{"compound": "ordered GeS0.2Se0.4Te0.4", "space_group": "R3m", "system": "biaxially strained by +2% in the (0001) plane", "method": "PET-OMat-S (machine-learned potential)", "lowest optical phonon at the zone centre (negative if imaginary) [cm⁻¹]": 28.13}
{"compound": "dhcp gold", "method": "LDA+SOC", "lowest optical phonon at the zone centre (negative if imaginary) [cm⁻¹]": 30.80}
{"compound": "TaSi2C3", "space_group": "P3m1", "system": "ε_[0001] = -1%, uniaxial", "method": "GGA-PBEsol", "lowest optical phonon at the zone centre (negative if imaginary) [cm⁻¹]": 84.07}
{"compound": "In3AlP3Sb", "space_group": "Cm", "method": "r²SCAN", "lowest optical phonon at the zone centre (negative if imaginary) [cm⁻¹]": 40.09}
{"compound": "Si3Ge2Sn", "space_group": "I-4m2", "system": "ε_[001] = -1.2%, uniaxial", "method": "GGA-PBEsol", "lowest optical phonon at the zone centre (negative if imaginary) [cm⁻¹]": 60.76, "mean lattice thermal conductivity at 300 K [W/(m K)]": 22.68, "lattice thermal conductivity across the c axis at 300 K [W/(m K)]": 26.59, "mean lattice thermal conductivity at 300 K with a single isotope of each element [W/(m K)]": 24.81}
{"compound": "TlHCl2", "space_group": "R-3m", "method": "DFT-LDA", "lowest optical phonon at the zone centre (negative if imaginary) [cm⁻¹]": 60.15, "mean electronic relative permittivity": 3.080, "long-wavelength refractive index (mean over directions)": 1.755, "birefringence (extraordinary less ordinary index)": 0.090}
{"compound": "BaAu2B2", "space_group": "I4/mmm", "method": "MACE-MPA-0 (machine-learned potential)", "lowest optical phonon at the zone centre (negative if imaginary) [cm⁻¹]": 10.56}
{"compound": "La3Al2", "space_group": "Immm", "method": "SG4", "lowest optical phonon at the zone centre (negative if imaginary) [cm⁻¹]": -34.69}
{"compound": "In2Al5N4As3", "space_group": "Cm", "system": "with the lattice vectors of In2Ga5N4As3", "method": "MACE-MPA-0 (machine-learned potential)", "lowest optical phonon at the zone centre (negative if imaginary) [cm⁻¹]": 64.31}
{"compound": "Y2SnTe4", "space_group": "C2/m", "method": "HSE", "lowest optical phonon at the zone centre (negative if imaginary) [cm⁻¹]": 46.81}
{"compound": "Hf6NiGe2", "space_group": "P-62m", "method": "PET-OMat-S (machine-learned potential)", "lowest optical phonon at the zone centre (negative if imaginary) [cm⁻¹]": 93.60}
{"compound": "Ba2Sb2O7", "space_group": "Imma", "method": "GGA-PBEsol", "lowest optical phonon at the zone centre (negative if imaginary) [cm⁻¹]": 40.65}
{"compound": "CaMgAu2Si", "space_group": "I-4m2", "method": "GGA-PBEsol", "lowest optical phonon at the zone centre (negative if imaginary) [cm⁻¹]": 52.92, "resistivity from phonons at 300 K (in the basal plane) [μΩ cm]": 26.13, "resistivity from phonons at 300 K (along c) [μΩ cm]": 29.49, "electron-phonon coupling constant λ": 0.644, "electrons' mean free path at 300 K [nm]": 4.710}
{"compound": "WRu3", "space_group": "Pm-3m", "method": "HSE", "lowest optical phonon at the zone centre (negative if imaginary) [cm⁻¹]": 98.13}
{"compound": "NiAu4Cu", "space_group": "P4/mmm", "method": "SevenNet-l3i5 (machine-learned potential)", "lowest optical phonon at the zone centre (negative if imaginary) [cm⁻¹]": 28.12}
{"compound": "D022 VPt3", "space_group": "I4/mmm", "method": "HSEsol", "lowest optical phonon at the zone centre (negative if imaginary) [cm⁻¹]": 110.1}
{"compound": "HgPSeS2", "space_group": "C2/m", "system": "with the lattice vectors of ZnPSeS2", "method": "rVV10", "lowest optical phonon at the zone centre (negative if imaginary) [cm⁻¹]": -27.53}
{"compound": "K3SH", "space_group": "Pm-3m", "method": "r²SCAN", "lowest optical phonon at the zone centre (negative if imaginary) [cm⁻¹]": 35.41}
{"compound": "In5AlP4Sb2", "space_group": "P3m1", "system": "-0.75% uniaxial strain along [1-100]", "method": "GAM", "lowest optical phonon at the zone centre (negative if imaginary) [cm⁻¹]": 26.18}
{"compound": "Co5Ni", "space_group": "P4/mmm", "system": "on the lattice of Rh5Ni", "method": "r²SCAN", "lowest optical phonon at the zone centre (negative if imaginary) [cm⁻¹]": 90.82}
{"compound": "MgSn5", "space_group": "Cmmm", "method": "r²SCAN", "lowest optical phonon at the zone centre (negative if imaginary) [cm⁻¹]": -33.38}
{"compound": "AuAlF6", "space_group": "R-3", "method": "r²SCAN", "remark": "doubtful: a missing or small moment may come from starting with too little spin, or none", "lowest optical phonon at the zone centre (negative if imaginary) [cm⁻¹]": -309.1}
{"compound": "antifluorite dicalcium silicide", "method": "GGA-PBEsol", "lowest optical phonon at the zone centre (negative if imaginary) [cm⁻¹]": 192.3}
{"compound": "In3B3AlAs7", "space_group": "R3m", "method": "MACE-MPA-0 (machine-learned potential)", "lowest optical phonon at the zone centre (negative if imaginary) [cm⁻¹]": 20.10}
{"compound": "ordered Hf0.5Zr0.5Se1.5Te0.5", "space_group": "P3m1", "method": "rVV10", "lowest optical phonon at the zone centre (negative if imaginary) [cm⁻¹]": 22.20}
{"compound": "TaNbCo3Cu", "space_group": "R3m", "system": "-1.5% biaxial strain in the (0001) plane", "method": "GGA-PBEsol", "lowest optical phonon at the zone centre (negative if imaginary) [cm⁻¹]": -85.62}
{"compound": "hafnium lead carbide MAX phase", "system": "biaxially strained by +1.5% in the (0001) plane", "method": "r²SCAN", "lowest optical phonon at the zone centre (negative if imaginary) [cm⁻¹]": 44.82}
{"compound": "germanium tetrafluoride (GeF4)", "space_group": "I-43m", "system": "at 2 gigapascals", "method": "rVV10", "remark": "doubtful: two programs disagree under rVV10", "lowest optical phonon at the zone centre (negative if imaginary) [cm⁻¹]": 160.7}
{"compound": "niobium dioxide (NbO2)", "space_group": "Pa-3", "method": "HSE", "lowest optical phonon at the zone centre (negative if imaginary) [cm⁻¹]": -197.4}
{"compound": "YScCS", "space_group": "P63mc", "method": "GGA-PBEsol", "lowest optical phonon at the zone centre (negative if imaginary) [cm⁻¹]": 83.11}
{"compound": "BaAlGaSe4", "space_group": "Ama2", "system": "uniaxial [001] strain of +3%, laterally clamped", "method": "GGA-PBEsol", "lowest optical phonon at the zone centre (negative if imaginary) [cm⁻¹]": 35.87, "mean electronic relative permittivity": 5.781, "long-wavelength refractive index (mean over directions)": 2.404}
{"compound": "zinc-blende SiGe", "space_group": "F-43m", "system": "-1.2% biaxial strain in the (110) plane", "method": "GFN1-xTB (tight binding)", "lowest optical phonon at the zone centre (negative if imaginary) [cm⁻¹]": 336.7}